Compound; Space group; Method; Cell volume per atom [Å^3/atom]
NbPt6In; P4/mmm; r²SCAN; 15.9
CuRuI6; C2/m; r2SCAN+U+rVV10; 32.2